{"compound": "hexagonal Ti3C2Cr", "space_group": "P6_3/mmc", "method": "PBEsol", "formation energy [eV atom⁻¹]": -0.5}
{"compound": "tetragonal NiLaSi", "space_group": "I4_1md", "method": "SevenNet-0 (machine-learned potential)", "formation energy [eV atom⁻¹]": -0.7}
{"compound": "monoclinic Mo2HfN3", "space_group": "Cm", "method": "PET-MAD-S 1.6 (machine-learned potential)", "formation energy [eV atom⁻¹]": -0.9}
{"compound": "orthorhombic ZrSn2SiO6", "space_group": "Amm2", "method": "r2SCAN+rVV10", "remark": "doubtful: it includes the strain energy of another functional's geometry", "formation energy [eV atom⁻¹]": -2.5}
{"compound": "cubic InCuAu", "space_group": "F-43m", "method": "PET-OMAD-S (machine-learned potential)", "formation energy [eV atom⁻¹]": 0.0}
{"compound": "tetragonal LiSbS2", "space_group": "P4/mmm", "method": "PBEsol", "formation energy [eV atom⁻¹]": -0.7}
{"compound": "monoclinic AlGa7Sb3As5", "space_group": "Cm", "method": "r²SCAN", "remark": "doubtful: it includes the strain energy of another functional's geometry", "formation energy [eV atom⁻¹]": -0.4}
{"compound": "K2TaNbO6", "space_group": "Pm", "method": "SCAN", "remark": "doubtful: it includes the strain energy of another functional's geometry", "formation energy [eV atom⁻¹]": -2.8}
{"compound": "Ba2HfZrO6", "space_group": "P4/mmm", "method": "vdW-DF", "remark": "doubtful: it includes the strain energy of another functional's geometry", "formation energy [eV atom⁻¹]": -3.6}
{"compound": "hexagonal MgLi2Sb", "space_group": "P6_3/mmc", "method": "r²SCAN", "formation energy [eV atom⁻¹]": -0.4}
{"compound": "rhombohedral Co2BiTiO6", "space_group": "R3", "method": "PBEsol", "formation energy [eV atom⁻¹]": -1.6}
{"compound": "Hf2SnSiO8", "space_group": "I-4m2", "method": "r²SCAN", "remark": "doubtful: it includes the strain energy of another functional's geometry", "formation energy [eV atom⁻¹]": -3.0}
{"compound": "orthorhombic ScB3P4", "space_group": "Amm2", "method": "MACE-MPA-0 (machine-learned potential)", "remark": "doubtful: it includes the strain energy of another functional's geometry", "formation energy [eV atom⁻¹]": 0.2}
{"compound": "rhombohedral Al2Ga2InSb5", "space_group": "R3m", "method": "PBEsol", "formation energy [eV atom⁻¹]": -0.1}
{"compound": "Ba2ScTaO6", "space_group": "P4/mmm", "method": "PBE", "formation energy [eV atom⁻¹]": -3.1}
{"compound": "trigonal ordered W0.5Mo0.5N", "space_group": "P3m1", "system": "ordering with P3m1 symmetry, 6% of pairs unlike", "method": "LDA", "formation energy [eV atom⁻¹]": -1.0}